DFT results

AM05 run on CsVN2 (Fd-3m, cubic), neutral interstitial cesium (Cs(i)), 32-atom supercell, elemental reference states (remark: doubtful: it includes the strain energy of another functional's geometry) finished: energy of formation = 5.23 eV
DFT (PBEsol) run on In5GaP2Sb4 (Pmm2, orthorhombic), neutral interstitial gallium (Ga(i)), 24-atom supercell, elemental reference states (remark: doubtful) finished: energy of formation = 1.03 eV
r2SCAN meta-GGA run on Mg2LaZn4 (I4/mmm, tetragonal), neutral missing lanthanum atom (v(La)), 28-atom supercell, elemental reference states finished: energy of formation = 2.02 eV
DFT (PBEsol) run on yttrium orthoscandate (R-3, rhombohedral), neutral interstitial scandium (Sc(i)), 40-atom supercell, elemental reference states finished: energy of formation = 1.92 eV
r2SCAN+SOC run on Y8Sb3PTe4 (R-3m, rhombohedral), neutral missing antimony atom (v(Sb)), 32-atom supercell, elemental reference states (remark: doubtful: it includes the strain energy of another functional's geometry) finished: energy of formation = 3.74 eV
r2SCAN meta-GGA run on Rb2PdPtO4 (Pm, monoclinic), neutral missing oxygen atom (v(O)) (site 1 of 2), 32-atom supercell, elemental reference states finished: energy of formation = 2.81 eV
DFT (PBEsol) run on Ga5AlAs2Sb4 (Cm, monoclinic), neutral antimony antisite on the arsenic site (Sb(As)) (next to 2 Al and 2 Ga), 36-atom supercell, elemental reference states finished: energy of formation = 0.42 eV
HSE06 hybrid DFT run on La2AgSi2 (P4/mbm), neutral B interstitial, 30-atom cell, from the pure elements (remark: doubtful: it includes the strain energy of another functional's geometry) finished: energy of formation = 0.80 eV
HSE06 hybrid DFT run on Sr2Cu6As5 (I4/mmm), neutral Cu-on-As antisite (site 2 of 3), 26-atom cell, from the pure elements (remark: doubtful: it includes the strain energy of another functional's geometry) finished: energy of formation = 1.03 eV
HSE06 hybrid DFT run on Ta9VGe6 (Amm2, orthorhombic), neutral missing tantalum atom (Va(Ta)) (next to 5 Ge, 8 Ta and 2 V), 32-atom supercell, elemental reference states (remark: doubtful: it includes the strain energy of another functional's geometry) finished: energy of formation = 2.23 eV
SevenNet-0 (machine-learned potential) run on Mg3Zn5S5Te3 (P3m1, trigonal), neutral oxygen interstitial (O(i)), 48-atom supercell, elemental reference states finished: energy of formation = -2.64 eV
r2SCAN meta-GGA run on Cs2AuCdO (P-1, triclinic), neutral missing cesium atom (v(Cs)) (3-fold site), 30-atom supercell, elemental reference states finished: energy of formation = 1.49 eV
r2SCAN+D3(BJ)-ATM run on W3VS4Se4 (P3m1, trigonal), neutral missing tungsten atom (Va(W)) (next to 6 Se), 36-atom supercell, elemental reference states finished: energy of formation = 5.21 eV
OFR2 run on Ag3SbTe4 (C2/m, monoclinic), neutral silver antisite on the tellurium site (Ag(Te)) (next to 4 Ag and 2 Sb), 24-atom supercell, elemental reference states (remark: doubtful: it includes the strain energy of another functional's geometry) finished: energy of formation = 0.97 eV
PET-OMAD-S+D3(BJ) (machine-learned potential) run on Hg4ZnSeTe4 (I-4), neutral Te interstitial, 30-atom cell, from the pure elements finished: energy of formation = 1.35 eV
r2SCAN+rVV10 run on ScIr2NiB (P4/mmm, tetragonal), neutral missing boron atom (v(B)), 30-atom supercell, elemental reference states (remark: doubtful: it includes the strain energy of another functional's geometry) finished: energy of formation = 0.61 eV